Calculated properties

According to PET-OMat-S (machine-learned potential), Au7Ge [Fm-3m] has a vL (polycrystal) of 2.565 km/s, a transverse elastic wave velocity in the polycrystal of 0.315 km/s and a ΘD (elastic) of 40.89 K.

At the PBEsol level, cubic cuprous nitride [Pm-3m] shows a vL (polycrystal) of 5.455 km/s, a transverse elastic wave velocity in the polycrystal of 2.575 km/s and a ΘD (elastic) of 363.7 K.